First-principles data

## rhombohedral Co3Ca3B4O12 (R3)
PBE+U results
magnetic moment: 0.14 μ_B/atom

## WMo2 (P-3m1), on the lattice of NbMo2
GGA-PBE results
mean nearest-neighbour distance: 2.767 Å
average distance from the W site to its 8 nearest neighbors: 2.775 Å

## tetragonal Mg2Na2CS (P4mm)
GGA-PBEsol results
second-order elastic constant C13: 25.59 GPa
second-order elastic constant C33: 77.97 GPa
second-order elastic constant C44: 12.82 GPa
ν (Hill average): 0.270
longitudinal sound speed in the polycrystalline material: 5.974 km/s
polycrystalline shear wave velocity: 3.354 km/s

## tetragonal Ru2CaSrO6 (I-42m)
GGA-PBE results
remark: without LO-TO splitting
top zone-centre optical mode: 643 1/cm